{"compound": "VO(AsO4)", "space_group": "P4/n", "method": "r2SCAN+U", "static dielectric constant": 13}